{"formula": "BiHf2Sb", "sg": "P4mm, No. 99", "xc": "r2SCAN meta-GGA", "plasma frequency [eV]": 4.32, "rms Fermi velocity [×10⁵ m/s]": 5.61, "resistivity times mean free path [×10⁻¹⁶ Ω m²]": 15.6, "lowest plasma frequency [eV]": 3.72, "highest plasma frequency [eV]": 4.59, "resistivity times mean free path along best axis [×10⁻¹⁶ Ω m²]": 14.5}
{"formula": "V2RhS4", "sg": "C2/m, No. 12", "xc": "r2SCAN meta-GGA", "plasma frequency [eV]": 1.77, "rms Fermi velocity [×10⁵ m/s]": 2.06, "resistivity times mean free path [×10⁻¹⁶ Ω m²]": 34.4, "lowest plasma frequency [eV]": 1.47, "highest plasma frequency [eV]": 1.94, "resistivity times mean free path along best axis [×10⁻¹⁶ Ω m²]": 29.4}
{"formula": "NiTi3", "sg": "Pm-3n, No. 223", "xc": "r2SCAN meta-GGA", "plasma frequency [eV]": 2.52, "rms Fermi velocity [×10⁵ m/s]": 2.02, "resistivity times mean free path [×10⁻¹⁶ Ω m²]": 17.5}
{"formula": "Pt3RuLa2Ge4", "sg": "P-4m2, No. 115", "xc": "r2SCAN meta-GGA", "plasma frequency [eV]": 3.77, "rms Fermi velocity [×10⁵ m/s]": 5.43, "resistivity times mean free path [×10⁻¹⁶ Ω m²]": 19.2, "lowest plasma frequency [eV]": 1.44, "highest plasma frequency [eV]": 4.50, "resistivity times mean free path along best axis [×10⁻¹⁶ Ω m²]": 13.4}
{"formula": "Pt4Ni3V2", "sg": "C2/m, No. 12", "xc": "r2SCAN meta-GGA", "plasma frequency [eV]": 3.37, "rms Fermi velocity [×10⁵ m/s]": 2.65, "resistivity times mean free path [×10⁻¹⁶ Ω m²]": 12.4, "lowest plasma frequency [eV]": 2.76, "highest plasma frequency [eV]": 3.71, "resistivity times mean free path along best axis [×10⁻¹⁶ Ω m²]": 10.4}
{"formula": "Co3PdGa4", "sg": "Pmmm", "xc": "r2SCAN meta-GGA", "plasma frequency [eV]": 4.47, "rms Fermi velocity [×10⁵ m/s]": 6.05, "resistivity times mean free path [×10⁻¹⁶ Ω m²]": 15.7, "lowest plasma frequency [eV]": 3.13, "highest plasma frequency [eV]": 5.28, "resistivity times mean free path along best axis [×10⁻¹⁶ Ω m²]": 11.1}
{"formula": "Rh2HfMg", "sg": "Fm-3m, No. 225", "xc": "r2SCAN meta-GGA", "plasma frequency [eV]": 3.09, "rms Fermi velocity [×10⁵ m/s]": 5.22, "resistivity times mean free path [×10⁻¹⁶ Ω m²]": 29.0}
{"formula": "PdRhLaGe2", "sg": "P4/nmm, No. 129", "xc": "r2SCAN meta-GGA", "plasma frequency [eV]": 4.10, "rms Fermi velocity [×10⁵ m/s]": 5.52, "resistivity times mean free path [×10⁻¹⁶ Ω m²]": 16.7, "lowest plasma frequency [eV]": 2.03, "highest plasma frequency [eV]": 4.81, "resistivity times mean free path along best axis [×10⁻¹⁶ Ω m²]": 12.1}
{"formula": "SnGa2Zn2", "sg": "I4/mmm, No. 139", "xc": "r2SCAN meta-GGA", "plasma frequency [eV]": 8.49, "rms Fermi velocity [×10⁵ m/s]": 13.1, "resistivity times mean free path [×10⁻¹⁶ Ω m²]": 9.38, "lowest plasma frequency [eV]": 7.14, "highest plasma frequency [eV]": 9.10, "resistivity times mean free path along best axis [×10⁻¹⁶ Ω m²]": 8.52}
{"formula": "BiInPd4", "sg": "C2/m, No. 12", "xc": "r2SCAN meta-GGA", "plasma frequency [eV]": 5.45, "rms Fermi velocity [×10⁵ m/s]": 7.16, "resistivity times mean free path [×10⁻¹⁶ Ω m²]": 12.4, "lowest plasma frequency [eV]": 5.09, "highest plasma frequency [eV]": 5.85, "resistivity times mean free path along best axis [×10⁻¹⁶ Ω m²]": 10.8}
{"formula": "Y8PtAs3Te4", "sg": "R-3m", "xc": "r2SCAN+rVV10", "plasma frequency [eV]": 2.13, "rms Fermi velocity [×10⁵ m/s]": 3.52, "resistivity times mean free path [×10⁻¹⁶ Ω m²]": 41.6, "lowest plasma frequency [eV]": 2.08, "highest plasma frequency [eV]": 2.23, "resistivity times mean free path along best axis [×10⁻¹⁶ Ω m²]": 37.3}
{"formula": "Ga2Pd2YSr", "sg": "P-3m1, No. 164", "xc": "r2SCAN meta-GGA", "plasma frequency [eV]": 4.97, "rms Fermi velocity [×10⁵ m/s]": 5.87, "resistivity times mean free path [×10⁻¹⁶ Ω m²]": 12.6, "lowest plasma frequency [eV]": 2.89, "highest plasma frequency [eV]": 5.74, "resistivity times mean free path along best axis [×10⁻¹⁶ Ω m²]": 9.98}
{"formula": "AuAsTe", "sg": "P-1, No. 2", "xc": "r2SCAN+rVV10", "plasma frequency [eV]": 3.99, "rms Fermi velocity [×10⁵ m/s]": 6.85, "resistivity times mean free path [×10⁻¹⁶ Ω m²]": 22.9, "lowest plasma frequency [eV]": 1.90, "highest plasma frequency [eV]": 5.70, "resistivity times mean free path along best axis [×10⁻¹⁶ Ω m²]": 11.8}
{"formula": "Al5PtNiSr", "sg": "Imm2, No. 44", "xc": "r2SCAN meta-GGA", "plasma frequency [eV]": 4.63, "rms Fermi velocity [×10⁵ m/s]": 7.09, "resistivity times mean free path [×10⁻¹⁶ Ω m²]": 18.0, "lowest plasma frequency [eV]": 4.05, "highest plasma frequency [eV]": 5.43, "resistivity times mean free path along best axis [×10⁻¹⁶ Ω m²]": 13.5}
{"formula": "AlMnNi2", "sg": "I4/mmm, No. 139", "xc": "r2SCAN meta-GGA", "plasma frequency [eV]": 6.80, "rms Fermi velocity [×10⁵ m/s]": 7.17, "resistivity times mean free path [×10⁻¹⁶ Ω m²]": 8.63, "lowest plasma frequency [eV]": 6.28, "highest plasma frequency [eV]": 7.72, "resistivity times mean free path along best axis [×10⁻¹⁶ Ω m²]": 5.84}
{"formula": "In4NiSc5", "sg": "P4/mmm, No. 123", "xc": "r2SCAN meta-GGA", "plasma frequency [eV]": 3.95, "rms Fermi velocity [×10⁵ m/s]": 4.85, "resistivity times mean free path [×10⁻¹⁶ Ω m²]": 16.8, "lowest plasma frequency [eV]": 3.60, "highest plasma frequency [eV]": 4.11, "resistivity times mean free path along best axis [×10⁻¹⁶ Ω m²]": 15.1}
{"formula": "Y3FeSe", "sg": "P21/m", "xc": "r2SCAN meta-GGA", "plasma frequency [eV]": 1.31, "rms Fermi velocity [×10⁵ m/s]": 1.77, "resistivity times mean free path [×10⁻¹⁶ Ω m²]": 57.4, "lowest plasma frequency [eV]": 0.79, "highest plasma frequency [eV]": 1.93, "resistivity times mean free path along best axis [×10⁻¹⁶ Ω m²]": 27.9}
{"formula": "In2Rh5Zr", "sg": "I4/mmm, No. 139", "xc": "r2SCAN meta-GGA", "plasma frequency [eV]": 2.71, "rms Fermi velocity [×10⁵ m/s]": 2.55, "resistivity times mean free path [×10⁻¹⁶ Ω m²]": 19.7, "lowest plasma frequency [eV]": 1.77, "highest plasma frequency [eV]": 3.08, "resistivity times mean free path along best axis [×10⁻¹⁶ Ω m²]": 15.3}
{"formula": "Ni6MnAs", "sg": "P4/mmm, No. 123", "xc": "r2SCAN meta-GGA", "plasma frequency [eV]": 4.13, "rms Fermi velocity [×10⁵ m/s]": 3.69, "resistivity times mean free path [×10⁻¹⁶ Ω m²]": 12.3, "lowest plasma frequency [eV]": 4.04, "highest plasma frequency [eV]": 4.31, "resistivity times mean free path along best axis [×10⁻¹⁶ Ω m²]": 11.3}
{"formula": "CuSrBaGeSi2", "sg": "Fmmm, No. 69", "xc": "r2SCAN meta-GGA", "plasma frequency [eV]": 1.62, "rms Fermi velocity [×10⁵ m/s]": 4.16, "resistivity times mean free path [×10⁻¹⁶ Ω m²]": 79.5, "lowest plasma frequency [eV]": 1.22, "highest plasma frequency [eV]": 1.79, "resistivity times mean free path along best axis [×10⁻¹⁶ Ω m²]": 63.9}
{"formula": "GaRhHf4", "sg": "I422, No. 97", "xc": "r2SCAN meta-GGA", "plasma frequency [eV]": 3.19, "rms Fermi velocity [×10⁵ m/s]": 3.72, "resistivity times mean free path [×10⁻¹⁶ Ω m²]": 19.1, "lowest plasma frequency [eV]": 1.68, "highest plasma frequency [eV]": 4.99, "resistivity times mean free path along best axis [×10⁻¹⁶ Ω m²]": 8.12}
{"formula": "Sn4Ni2EuCe", "sg": "Amm2, No. 38", "xc": "r2SCAN meta-GGA", "plasma frequency [eV]": 3.01, "rms Fermi velocity [×10⁵ m/s]": 3.67, "resistivity times mean free path [×10⁻¹⁶ Ω m²]": 21.7, "lowest plasma frequency [eV]": 2.50, "highest plasma frequency [eV]": 3.37, "resistivity times mean free path along best axis [×10⁻¹⁶ Ω m²]": 17.4}
{"formula": "Ca2Au9Zn2Sn", "sg": "C222", "xc": "r2SCAN meta-GGA", "plasma frequency [eV]": 4.06, "rms Fermi velocity [×10⁵ m/s]": 5.66, "resistivity times mean free path [×10⁻¹⁶ Ω m²]": 19.3, "lowest plasma frequency [eV]": 3.74, "highest plasma frequency [eV]": 4.30, "resistivity times mean free path along best axis [×10⁻¹⁶ Ω m²]": 17.5}
{"formula": "Au2Pd6BP", "sg": "R-3, No. 148", "xc": "r2SCAN meta-GGA", "plasma frequency [eV]": 3.36, "rms Fermi velocity [×10⁵ m/s]": 4.69, "resistivity times mean free path [×10⁻¹⁶ Ω m²]": 21.9, "lowest plasma frequency [eV]": 3.29, "highest plasma frequency [eV]": 3.50, "resistivity times mean free path along best axis [×10⁻¹⁶ Ω m²]": 19.6}